Al3 As2 In1 Sb2(11-20) (P3m1, trigonal), thickness t = 8.5 Å
functional: r2SCAN meta-GGA
electron affinity: 3.74 eV